Simulation summary

r²SCAN run on Ni2LuH6 (space group P6/mmm, No. 191) finished: formation enthalpy = -0.36 eV/atom
r2SCAN+U run on MnMg2O3 (space group P2/c, No. 13) finished: formation enthalpy = -2.67 eV/atom
r2SCAN+rVV10 run on RuMgBr4 (space group Fdd2, No. 43) finished: formation enthalpy = -0.88 eV/atom
r²SCAN run on TcCu3Pb4O12 (space group R3, No. 146) finished: formation enthalpy = -1.01 eV/atom
r2SCAN+U run on Fe4MnKO8 (space group C2/m, No. 12) finished: formation enthalpy = -1.74 eV/atom
r²SCAN run on FeNiLi2O4 (space group P2_1, No. 4) finished: formation enthalpy = -1.67 eV/atom
GGA-PBE run on Gd9C2O6Cl2 (space group R-3m) finished: formation enthalpy = -2.19 eV/atom
r²SCAN run on Pb2VO2F5 (space group P-1) finished: formation enthalpy = -2.63 eV/atom
r2SCAN+rVV10 run on Mn6Ca2SrP6 (space group R-3, No. 148) finished: formation enthalpy = -0.97 eV/atom
r²SCAN run on Cr2FeCoAs2 (space group I-42d) finished: formation enthalpy = -0.09 eV/atom
r²SCAN run on InAlSi2O6 (space group P21) finished: formation enthalpy = -2.76 eV/atom
r2SCAN+rVV10 run on CdHg4O5 (space group C2, No. 5) finished: formation enthalpy = -0.62 eV/atom
GGA-PBE run on VLiF3 (space group R3c, No. 161) finished: formation enthalpy = -2.63 eV/atom
r2SCAN+rVV10 run on Tl4TeO5 (space group P-1, No. 2) finished: formation enthalpy = -0.96 eV/atom
r²SCAN run on NiFe3 (space group P4/mbm, No. 127) finished: formation enthalpy = 0.01 eV/atom
GGA-PBE run on Zn2Ru2PrB (space group P4/mmm, No. 123) finished: formation enthalpy = -0.35 eV/atom
r²SCAN run on Al4NiY2Ge2 (space group I4/mmm, No. 139) finished: formation enthalpy = -0.69 eV/atom
r2SCAN+rVV10 run on AgPtF6 (space group P-1) finished: formation enthalpy = -1.49 eV/atom
r2SCAN+rVV10 run on AsTe2 (space group C2) finished: formation enthalpy = 0.04 eV/atom
r2SCAN+U run on FeMgNaF6 (space group P-31c, No. 163) finished: formation enthalpy = -3.11 eV/atom
r²SCAN run on MoSc2PtO6 (space group Cmmm, No. 65) finished: formation enthalpy = -2.46 eV/atom
r²SCAN run on BaTe2 (space group Pa-3, No. 205) finished: formation enthalpy = -1.30 eV/atom
GGA-PBEsol run on Cd3MgNaP3 (space group P2_1/m, No. 11) finished: formation enthalpy = -0.29 eV/atom
r²SCAN run on Cu6Eu2P5 (space group I4/mmm, No. 139) finished: formation enthalpy = -0.59 eV/atom